First-principles data

Neutral In on the As site (next to 3 Al and 1 In) in indium gallium aluminum arsenide (In₃GaAlAs₅) (Cm) (30-atom host supercell) was studied in LDA (remark: doubtful), where its net spin magnetic moment per cell equals 0.220 μ_B and its max. atomic spin moment ms equals 0.073 μ_B.
Ga incorporated on the Ge sublattice (site 2 of 2) in HfZrGe₂O₈ (I4̄) (Ga doping level: 12.5%) was studied in GGA-PBEsol, where its net spin magnetic moment per cell equals 0.998 μ_B and its max. atomic spin moment ms equals 0.085 μ_B.
Within GGA-PBEsol, a neutral missing N atom (site 2 of 8) in ordered Ge₀.₅Si₂.₅N₄ (Pm) (28-atom host supercell) is found to have a net spin magnetic moment per cell of 0.968 μ_B and a max. atomic spin moment ms of 0.201 μ_B.
Within PBEsol+D3(BJ), As substituting for S (next to 6 Ca) in BaCa2S3 (P-3m1) (1 in 12) is found to have a net spin magnetic moment per cell of 1 μ_B and a max. atomic spin moment ms of 0.627 μ_B.
A neutral missing C atom (next to 1 Ga and 3 Nb) in gallium niobium carbide (GaNbC₂) (P6₃mc) (32-atom host supercell) was studied in PBE+rVV10L (remark: doubtful), where its net spin magnetic moment per cell equals 0.328 μ_B and its max. atomic spin moment ms equals 0.045 μ_B.
Within PW91, neutral Ga on the P site (site 2 of 6) in indium gallium aluminum phosphide (InGa₄AlP₆) (P1) (24-atom host supercell) is found to have a net spin magnetic moment per cell of 0.001 μ_B and a max. atomic spin moment ms of 0.000 μ_B.
Neutral Mn on the Mg site in magnesium manganese telluride (MgMn₃Te₄) (P4̄m2) (32-atom host supercell) was studied in GGA-PBEsol, where its net spin magnetic moment per cell equals 4.999 μ_B and its max. atomic spin moment ms equals 4.131 μ_B.
Within GGA-PBE, a neutral missing N atom (next to 1 Al and 3 B) in AlBN₂ (P3m1) (36-atom host supercell) is found to have a net spin magnetic moment per cell of 1 μ_B and a max. atomic spin moment ms of 0.262 μ_B.
Sb incorporated on the Si sublattice in orthorhombic magnesium silicon nitride (sublattice concentration 1/8) was studied in PBE+D3, where its net spin magnetic moment per cell equals 1 μ_B and its max. atomic spin moment ms equals 0.421 μ_B.
Within GGA-PBE, a neutral missing Sc atom (site 3 of 4) in yttrium scandium indium nitride (Y₃Sc₄InN₈) (Pm) (32-atom host supercell) (remark: doubtful: the moment doesn't fit the electron count, so bands are partly filled on this k-mesh) is found to have a net spin magnetic moment per cell of 1.522 μ_B and a max. atomic spin moment ms of 0.240 μ_B.
Within GGA-PBEsol, a neutral missing Si atom in hafnium orthosilicate (HfSiO₄) (Cmmm) (24-atom host supercell) is found to have a net spin magnetic moment per cell of 3.984 μ_B and a max. atomic spin moment ms of 0.801 μ_B.
Within r²SCAN, neutral Ti on the Pt site in titanium platinum silicide (TiPtSi) (F4̄3m) (24-atom host supercell) (remark: doubtful) is found to have a net spin magnetic moment per cell of 4 μ_B.
Within r²SCAN, a neutral missing Sn atom in stannite copper cadmium tin selenide (I4̄2m) (32-atom host supercell) (remark: doubtful: the moment doesn't fit the electron count, so bands are partly filled on this k-mesh) is found to have a net spin magnetic moment per cell of 0.626 μ_B and a max. atomic spin moment ms of 0.035 μ_B.
Within GGA-PBEsol, Ge incorporated on the In sublattice (site 1 of 2) in scandium indium aluminum oxide (ScIn₂AlO₆) (R3) (Ge doping level: 25%) is found to have a net spin magnetic moment per cell of 0.906 μ_B and a max. atomic spin moment ms of 0.161 μ_B.
Within GGA-PBEsol, N incorporated on the O sublattice (site 1 of 2) in titania (TiO₂) (Imma) (doped with 5% nitrogen and biaxially strained by +3% in the (100) plane) is found to have a net spin magnetic moment per cell of 1 μ_B and a max. atomic spin moment ms of 0.505 μ_B.
Cl incorporated on the S sublattice (site 1 of 4) in hafnium tin sulfide (HfSnS₄) (P3m1) (sublattice concentration 1/16) was studied in LDA (remark: doubtful), where its net spin magnetic moment per cell equals 0.198 μ_B and its max. atomic spin moment ms equals 0.028 μ_B.
A neutral missing Rb atom in rubidium manganese telluride (Rb₂MnTe₂) (C2/c) (30-atom host supercell) was studied in RPBE, where its net spin magnetic moment per cell equals 29 μ_B and its max. atomic spin moment ms equals 4.332 μ_B.
Within GGA-PBE, Hg substituting for Ag in AgCuBr2 (R3m) (1 in 7) is found to have a net spin magnetic moment per cell of 0.923 μ_B and a max. atomic spin moment ms of 0.122 μ_B.
A neutral Nb-on-Y antisite in YNbO4 (P21) (24-atom cell) was studied in GGA-PBE (remark: doubtful), where its net spin magnetic moment per cell equals 1.99 μ_B and its max. atomic spin moment ms equals 0.479 μ_B.
Sb incorporated on the Ge sublattice in chalcopyrite CaGeN₂ (sublattice concentration 1/8) was studied in GGA-PBEsol, where its net spin magnetic moment per cell equals 0.926 μ_B and its max. atomic spin moment ms equals 0.117 μ_B.
Within BLYP, a neutral missing Zr atom in m-zirconium dioxide (24-atom host supercell) (remark: doubtful: the moment doesn't fit the electron count, so bands are partly filled on this k-mesh) is found to have a net spin magnetic moment per cell of 2.812 μ_B and a max. atomic spin moment ms of 0.599 μ_B.
A neutral missing Si atom (site 2 of 2) in YSi₂TaO₈ (I4̄m2) (36-atom host supercell) was studied in GGA-PBE, where its net spin magnetic moment per cell equals 4 μ_B and its max. atomic spin moment ms equals 0.425 μ_B.
Within r²SCAN, the neutral Eu self-interstitial in skutterudite EuRu₄P₁₂ (34-atom host supercell) is found to have a net spin magnetic moment per cell of 18.68 μ_B and a max. atomic spin moment ms of 6.619 μ_B.
Within WC, a neutral missing Ga atom (next to 1 As and 3 Sb) in Ga₃AsSb₂ (Cm) (30-atom host supercell) (remark: doubtful) is found to have a net spin magnetic moment per cell of 0.494 μ_B and a max. atomic spin moment ms of 0.062 μ_B.
Within mBJ, Ge substituting for N (site 1 of 2) in β-Si3N4 (P63/m) (1 in 16) is found to have a net spin magnetic moment per cell of 1 μ_B and a max. atomic spin moment ms of 0.230 μ_B.
Within LAK, a neutral missing In atom in indium gallium nitride (InGa₂N₃) (I4̄m2) (30-atom host supercell) is found to have a net spin magnetic moment per cell of 3 μ_B and a max. atomic spin moment ms of 0.482 μ_B.
Neutral Ti on the Bi site (site 2 of 2) in magnesium bismuth titanium oxide (MgBi₂TiO₆) (R3) (30-atom host supercell) was studied in LDA, where its net spin magnetic moment per cell equals 0.998 μ_B and its max. atomic spin moment ms equals 0.331 μ_B.
Within BLYP, a neutral Fe vacancy in NiFeSb (R3m) (24-atom cell) (remark: doubtful: the moment doesn't fit the electron count, so bands are partly filled on this k-mesh) is found to have a net spin magnetic moment per cell of 3.75 μ_B and a max. atomic spin moment ms of 3.020 μ_B.
Within LAK, Pb incorporated on the Na sublattice (11-fold site) in Na3As-type sodium antimonide (sublattice concentration 1/18) is found to have a net spin magnetic moment per cell of 1 μ_B and a max. atomic spin moment ms of 0.205 μ_B.
Neutral W on the Se site (site 2 of 2) in W₃S₄Se₂ (Cm) (27-atom host supercell) was studied in rev-vdW-DF2, where its net spin magnetic moment per cell equals 1.999 μ_B and its max. atomic spin moment ms equals 1.314 μ_B.
Within r2SCAN+D4, Si substituting for Sb (site 3 of 3) in Al6PAs2Sb3 (P3m1) (1 in 12) (remark: doubtful: the moment doesn't fit the electron count, so bands are partly filled on this k-mesh) is found to have a net spin magnetic moment per cell of 0.556 μ_B and a max. atomic spin moment ms of 0.036 μ_B.
Within GGA-PBEsol, a neutral missing Al atom (6-fold site) in aluminum oxide (Al₂O₃) (R3m) (35-atom host supercell) is found to have a net spin magnetic moment per cell of 2.996 μ_B and a max. atomic spin moment ms of 0.417 μ_B.